Formula	Symmetry	Case	Theory	Result
PbSn₂HgTe₄	Imma	ordered, space group Imma, 62% unlike pairs	DFT-PBEsol	DOS within ~0.4 eV of EF 0.352 states/eV per atom; E − E(P2/m ordering) 2.057 meV/atom
TiCo₆Ge₆	P6/mmm	-	DFT-PBEsol	DOS within ~0.4 eV of EF 0.785 states/eV per atom; Hill shear modulus 112.2 GPa; aggregate Young's modulus Y (VRH) 282.2 GPa; second-order elastic constant C11 327.0 GPa; second-order elastic constant C12 98.68 GPa; second-order elastic constant C13 121.2 GPa